First-principles data

Compound & Symmetry & Case & Method & min. optical phonon freq. at Γ (imag. as negative) [cm^-1] \\
\hline
trigonal elemental selenium & - & - & r2SCAN+D3(BJ) & 110.3 \\
orthorhombic CaZrGe2Si2 & Imm2, no. 44 & - & PET-OMAD-S (machine-learned potential) & 47.62 \\
cubic BiPb2TaO6 & Fm-3m, no. 225 & - & PET-OMat-S (machine-learned potential) & -201.8 \\
TaRu2Co & P4/mmm & - & MACE-MPA-0 (machine-learned potential) & 90.92 \\
Cd2ZnTe3 & Imm2 & -1% biaxial strain in the (010) plane & DFT-PBEsol & 31.90 \\
cubic Mg3Sb2P4 & P-43m, no. 215 & +3.6% (001) biaxial strain & DFT-PBE & 53.30 \\
trigonal InGa3Se2S2 & P3m1, no. 156 & at a pressure of 3 GPa & PBE+D3(BJ) & 29.57 \\
hexagonal ZrMoS4 & P-6m2, no. 187 & -1.6% (0001) biaxial strain & DFT (LDA) & 25.97 \\
orthorhombic Ga3AlP2Sb2 & Amm2, no. 38 & - & PET-MAD-S 1.6 (machine-learned potential) & 52.72 \\
SiGe & P3m1 & -1% uniaxial strain along [0001] & GFN1-xTB (tight binding) & 54.39 \\
tetragonal TaNiGe2 & I4/mmm, no. 139 & - & PET-OMat-S (machine-learned potential) & -129.0 \\
zinc-blende cadmium(II) telluride & - & +2.4% [001] uniaxial strain & PET-OMat-S+D3(BJ) (machine-learned potential) & 138.6 \\